Task: estimate the r2SCAN+U result for rhombohedral Sr₆BiFeB₆O₁₈ in R3̄, rhombohedral.
Answer: magnitude of the B quadrupole coupling constant 3.04 MHz and frequency of the uppermost B NQR line 1.53 MHz

Q: What does DFT-r2SCAN give for orthorhombic NaO₂ in Pbca, orthorhombic?
A: The magnitude of the O quadrupole coupling constant is 14.5 MHz and the frequency of the uppermost O NQR line is 3.83 MHz.

Q: What does DFT-r2SCAN give for tetragonal InNbZr₂ in P4/mmm, tetragonal?
A: The magnitude of the Nb quadrupole coupling constant is 22.9 MHz, the frequency of the uppermost Nb NQR line is 3.82 MHz, the V_zz at the In nucleus is -1.72 ×10²¹ V/m², the η_Q(In) is 0.09, the magnitude of the In quadrupole coupling constant is 32.0 MHz and the frequency of the uppermost In NQR line is 5.34 MHz.

Q: What does DFT-r2SCAN give for rhombohedral Al₇Cu₂La₂Ca in R3̄m, rhombohedral?
A: The magnitude of the La quadrupole coupling constant is 15.7 MHz, the frequency of the uppermost La NQR line is 3.35 MHz, the V_zz at the Cu nucleus is -1.16 ×10²¹ V/m², the η_Q(Cu) is 0.00, the magnitude of the Cu quadrupole coupling constant is 6.16 MHz and the frequency of the uppermost Cu NQR line is 3.08 MHz.

Q: What does DFT-r2SCAN give for Sc12Cu6Sn in Im-3?
A: The magnitude of the Cu quadrupole coupling constant is 36.1 MHz, the frequency of the uppermost Cu NQR line is 20.7 MHz and the V_zz at the Sn nucleus is 0.00 ×10²¹ V/m².

Task: estimate the DFT-r2SCAN result for orthorhombic AlZn₂Au₅ in Pbam, orthorhombic.
Answer: magnitude of the Al quadrupole coupling constant 4.85 MHz and frequency of the uppermost Al NQR line 1.45 MHz

Task: estimate the DFT-r2SCAN result for YFe2As2 in I4/mmm.
Answer: magnitude of the As quadrupole coupling constant 46.2 MHz and frequency of the uppermost As NQR line 23.2 MHz

Q: What does DFT-r2SCAN give for rhombohedral Cs₂PbO₆H₆ in R3̄, rhombohedral?
A: The magnitude of the H quadrupole coupling constant is 0.273 MHz and the frequency of the uppermost H NQR line is 0.208 MHz.

Task: estimate the DFT-r2SCAN result for Sr2CuO3 in Immm.
Answer: magnitude of the Cu quadrupole coupling constant 10.9 MHz and frequency of the uppermost Cu NQR line 5.97 MHz

Task: estimate the DFT-r2SCAN result for monoclinic CaHfP₂O₈ in C2/m, monoclinic.
Answer: magnitude of the Hf quadrupole coupling constant 1700 MHz, frequency of the uppermost Hf NQR line 358 MHz, V_zz at the P nucleus -3.38 ×10²¹ V/m² and η_Q(P) 0.02

Q: What does r2SCAN+rVV10 give for orthorhombic C₁₀H₁₀AgF₆N₄PS in P2₁2₁2, orthorhombic?
A: The magnitude of the S quadrupole coupling constant is 48.0 MHz and the frequency of the uppermost S NQR line is 25.3 MHz.

Q: What does r2SCAN+U+rVV10 give for monoclinic MnHgRb₂Br₆ in C2/m, monoclinic?
A: The magnitude of the Mn quadrupole coupling constant is 2.36 MHz and the frequency of the uppermost Mn NQR line is 0.699 MHz.

Task: estimate the r2SCAN+rVV10 result for tetragonal AgXe₂F₁₀P in I4/mcm, tetragonal.
Answer: magnitude of the Xe quadrupole coupling constant 650 MHz and frequency of the uppermost Xe NQR line 325 MHz

Q: What does DFT-r2SCAN give for orthorhombic Pd₆NiCr₂ in Fmmm, orthorhombic?
A: The magnitude of the Ni quadrupole coupling constant is 23.0 MHz and the frequency of the uppermost Ni NQR line is 12.1 MHz.

Task: estimate the DFT-r2SCAN result for hexagonal Pt₂LaSrP₂ in P6₃/mmc, hexagonal.
Answer: magnitude of the La quadrupole coupling constant 15.7 MHz, frequency of the uppermost La NQR line 3.37 MHz, V_zz at the P nucleus -5.21 ×10²¹ V/m² and η_Q(P) 0.00

Q: What does DFT-r2SCAN give for tetragonal BiNi₂Sc₅ in I4/mcm, tetragonal?
A: The magnitude of the Bi quadrupole coupling constant is 5.21 MHz and the frequency of the uppermost Bi NQR line is 0.868 MHz.

Q: What does DFT-r2SCAN give for tetragonal ordered Ti₂In₂.₅Al₀.₅ in P4/m, tetragonal?
A: The magnitude of the Al quadrupole coupling constant is 8.63 MHz and the frequency of the uppermost Al NQR line is 2.59 MHz.

Task: estimate the r2SCAN+U result for monoclinic MoFeLiO₄Cl in P2₁/m, monoclinic.
Answer: magnitude of the Cl quadrupole coupling constant 16.8 MHz and frequency of the uppermost Cl NQR line 8.47 MHz

Q: What does DFT-r2SCAN give for rhombohedral Ni₉Mg₂Ca in R3̄m, rhombohedral?
A: The magnitude of the Mg quadrupole coupling constant is 0.935 MHz and the frequency of the uppermost Mg NQR line is 0.281 MHz.

Q: What does r2SCAN+rVV10 give for tetragonal PdRb₂Br₄Cl₂ in I4/mmm, tetragonal?
A: The magnitude of the Br quadrupole coupling constant is 417 MHz, the frequency of the uppermost Br NQR line is 209 MHz, the V_zz at the Cl nucleus is 26.1 ×10²¹ V/m², the η_Q(Cl) is 0.00, the magnitude of the Cl quadrupole coupling constant is 51.5 MHz and the frequency of the uppermost Cl NQR line is 25.7 MHz.

Q: What does DFT-r2SCAN give for tetragonal Al₅Ni₂Mn in I4/mmm, tetragonal?
A: The magnitude of the Ni quadrupole coupling constant is 1.41 MHz and the frequency of the uppermost Ni NQR line is 0.705 MHz.

Q: What does DFT-r2SCAN give for tetragonal Ga₃Pd₄MgSr₂ in P4̄m2, tetragonal?
A: The magnitude of the Mg quadrupole coupling constant is 3.81 MHz and the frequency of the uppermost Mg NQR line is 1.14 MHz.

Q: What does r2SCAN+rVV10 give for rhombohedral Ag₃Na₂RbAs₂ in R3̄m, rhombohedral?
A: The magnitude of the Na quadrupole coupling constant is 0.489 MHz, the frequency of the uppermost Na NQR line is 0.245 MHz, the V_zz at the Ag nucleus is -17.3 ×10²¹ V/m², the η_Q(Ag) is 0.06, the V_zz at the As nucleus is 3.62 ×10²¹ V/m² and the η_Q(As) is 0.00.

Task: estimate the r2SCAN+rVV10 result for rhombohedral GaY₈Ge₃Te₄ in R3̄m, rhombohedral.
Answer: magnitude of the Ge quadrupole coupling constant 12.9 MHz and frequency of the uppermost Ge NQR line 2.11 MHz